## amorphous InGaZnO4 generated with a cooling rate of 3 K/ps, O atom (bonded to 1 In, 1 Ga and 2 Zn; 2.96 Å from the defect) at an O vacancy holding one H (charge +1; as H on metal; the missing O was bonded to 2 In, 1 Ga and 1 Zn; nearest metals Ga at 1.6 Å, Zn at 2.0 Å, In at 2.2 Å, In at 2.6 Å and Zn at 3.3 Å)
HSE06 on r2SCAN geometries results
remark: such values missed their lab check; a learned potential made the glass
electric quadrupole coupling constant C_Q of the O-17 nucleus: 2.16 MHz